Calculated properties

r2SCAN ΔSCF run on InGaZnO4 (amorphous, quench rate = 270 K/ps), O atom (neighbours Ga at 1.84 Å (which has 4 O), Zn at 2.01 Å (4 O), Zn at 2.08 Å (4 O), Zn at 2.10 Å (4 O); 2.9 Å from the defect) at interstitial H (charge -1; as H on metal; nearest metals Zn at 1.6 Å, In at 1.9 Å, Zn at 2.9 Å, In at 3.1 Å and Ga at 3.2 Å) (remark: not checked against measurements; a learned potential made the glass; usually not the lowest form at this charge; without the cell's charged background, about 0.2 eV higher per unit of positive charge) finished: core-level O 1s binding-energy shift (relative to its element's mean in the defect-free film) = 0.30 eV
r2SCAN ΔSCF on r2SCAN+rVV10 geometries run on dried amorphous SiO2 surface with strained, exposed Si and a free OH density of 1.4 nm⁻², O atom (in C5H9O2; bonded to C; accepting an H bond from O) of reacted tBuCOOH (split into C5H9O2 (on Si) and H (on O)), surface coverage 0.69 nm⁻² (remark: not checked against measurements; one small patch, and a learned potential made the glass; the surface is metastable, as it has a lower form; other products may be lower) finished: core-level O 1s binding-energy shift (relative to O bonded to C in gaseous tBuCOOH) = 0.19 eV, initial-state part of the O 1s shift (relative to O bonded to C in gaseous tBuCOOH) = 1.14 eV, final-state (screening) part of the O 1s shift (relative to O bonded to C in gaseous tBuCOOH) = -0.95 eV
r2SCAN ΔSCF on r2SCAN+rVV10 geometries run on p(2×2) asymmetric-dimer reconstruction of clean Si(100), O atom (bonded to C; O-C 1.15 Å; one of 2 alike) of intact adsorbed Co(CO)3(NO), surface coverage 0.85 nm⁻² (remark: not checked against measurements; less sure, as electrons probably drifted into a level that the hole pulls down) finished: core-level O 1s binding-energy shift (relative to O bonded to C in gaseous Co(CO)3(NO)) = -2.21 eV, final-state (screening) part of the O 1s shift (relative to O bonded to C in gaseous Co(CO)3(NO)) = -2.14 eV
r2SCAN ΔSCF run on amorphous oxide with a metal composition of In:Ga:Zn = 1:2:1, O atom (neighbours Ga at 1.85 Å (which has 5 O), Zn at 1.91 Å (4 O), In at 2.13 Å (7 O)), defect-free, melt-quenched sample 2 (remark: not checked against measurements; a learned potential made the glass) finished: core-level O 1s binding-energy shift (relative to its element's mean in the defect-free film) = -0.67 eV
r2SCAN ΔSCF on HSE06 geometries run on monoclinic HfO2(001) on amorphous SiO2, O atom (bonded to 1 Si at 1.61 Å and 2 Hf at 2.25 to 2.31 Å; 4.6 Å from the defect's centre; 0.2 Å into the monoclinic HfO2 from the interface) at an O vacancy with 2 La in place of 2 Hf beside it (charge -1; spin moment 1 μB; 0.9 Å into the monoclinic HfO2 from the interface) in a stack (remark: atoms' shifts narrowly missed their lab check; one small model of the interface; the mean of any spin-split line; includes a wider rearrangement of the stack) finished: core-level O 1s binding-energy shift (relative to the same atom without the defect) = -0.17 eV
PBEsol ΔSCF on r2SCAN+rVV10 geometries run on Ir(111), with a quarter layer of O in fcc hollows (2×2), O atom (in OH; bonded to H, and to 2 Ir of the surface; donating an H bond to O) of reacted H2O2 (split into 2 × OH (on Ir)), coverage 0.98 per nm² (remark: not checked against measurements; other products may be lower) finished: core-level O 1s binding-energy shift (relative to O bonded to H and O in gaseous H2O2, after adding the adsorbate-free surface's work function) = -4.88 eV
RPBE ΔSCF on r2SCAN+rVV10 geometries run on bare CoSi2(111), ending in a Si-Co-Si trilayer, O atom (in C2F3O; bonded to C, and to Si of the surface) of reacted CF3COOH (split into OH (on Co and Si) and C2F3O (on Co and Si)), coverage 0.91 per nm² (remark: not checked against measurements; other products may be lower) finished: core-level O 1s binding-energy shift (relative to O bonded to C in gaseous CF3COOH, after adding the adsorbate-free surface's work function) = -2.47 eV
LAK ΔSCF on r2SCAN geometries run on TiN(001)/m-HfO2(010)/TiN(001) stack with 3.7 extra O atoms per nm², O atom (bonded to 1 Ti at 1.77 Å and 1 Hf at 1.93 Å with an angle of 145°; 2.9 Å from the defect's centre; 1.8 Å into the monoclinic HfO2(010) from the electrode's outer plane) at Al on Hf's site (3.3 Å into the monoclinic HfO2(010) from the electrode's outer plane) in a stack (remark: atoms' shifts narrowly missed their lab check; one small model of the interface; the shift's zero is unsure by a few tenths of an eV) finished: core-level O 1s binding-energy shift (relative to the mean line 3 to 5.5 Å from the metal in the monoclinic HfO2(010) without the defect) = -1.19 eV